DFT results

When AlGaAcH (P3m1) is calculated with r²SCAN, the electric field gradient V_zz at Al is 2.08 ×10²¹ V/m², the Al-site field-gradient asymmetry parameter is 0.00, the size of the Al NMR quadrupolar coupling C_Q is 7.37 MHz, the position of the highest-frequency peak in the aluminum NQR spectrum is 2.21 MHz, the electric field gradient V_zz at H is 0.177 ×10²¹ V/m² and the H-site field-gradient asymmetry parameter is 0.00.